First-principles data

When HBr adsorbed on H-terminated 4H-SiC(000-1), with one H on each top C atom (intact molecule, surface coverage 1.02 nm^-2) is calculated with r²SCAN+rVV10 (remark: not checked against measurements), the E$_{ad}$ (negative values indicate attraction to the surface) is -0.18 eV.

We ran HSE on the O–Hf complex (O$_\text{i}$–Hf$_\text{In}$) in InGaZnO$_{4}$ (IGZO) [P2/m, No. 10] (with an ordered cation distribution, In sublattice site surrounded by 6 O at 2.19 Å on average, net spin moment 0 μB when the charge is +1 and 1 μB when it is 0, in a metastable geometry when it is +1) (remark: a lower electronic state was found; one charge is never the lowest (negative U); such values missed their lab check) and found that its energy released on relaxing charge state +1 from the equilibrium geometry of charge state 0 to its own is 2.63 eV, its S$_{HR}$ in charge state +1, from the geometry of charge state 0 is 50, its ħω_eff, charge state q = +1, along the +1/0 configuration coordinate is 52 meV and its ħω_eff, charge state q = 0, along the +1/0 configuration coordinate is 34 meV.